Calculated properties

| Crystal | Symmetry | Functional | Result |
|---|---|---|---|
| Na3GaSiO5 | Pna21 | HSE | calculated band gap 5.1 eV |
| F4KLiMg11O10 | P-3m1, trigonal | r²SCAN | bulk modulus 108 GPa |
| PbS4Sr | P4/nbm, tetragonal | rev-vdW-DF2 | volume 24 Å³ per atom |
| Ca2PtO4 | Pbam | r²SCAN | density 6.42 g/cm³; cohesive energy 5.24 eV/atom |